Computed values

r²SCAN+rVV10+SOC predicts that monoclinic Rb2ZrClI3Br2 (Cm) (remark: doubtful: the cell and its end members may not have kept one structure) has an enthalpy of mixing ΔH_mix from the I4mm end members Rb2ZrClBr5 and Rb2ZrClI5 of -6.573 meV atom⁻¹.